| Compound | Symmetry | System | Method | e²qQ/h for ⁶⁹Ga [MHz] | Atomic spin population (Voronoi partitioning) [electrons] |
|---|---|---|---|---|---|
| wurtzite GaN | P63mc | Be on Ga's site next to interstitial F, charge -1, spin 1/2, about Cs symmetry, nucleus: Ga with 4 N at 1.96 to 1.97 Å, 2.46 Å from the atom with the most spin | DD-PBE0 on HSE06 geometries | 5.40 | 0.004 |
| β-Ga2O3 | - | Fe substitutional on Ga, charge -1, spin 2, on the Ga site with 6 O at a mean 2.00 Å, about Cs symmetry, nucleus: Ga with 4 O at 1.81 to 1.87 Å, 3.34 Å from the atom with the most spin, mean of 2 alike | r2SCAN on HSE06 geometries | 18.6 | 0.005 |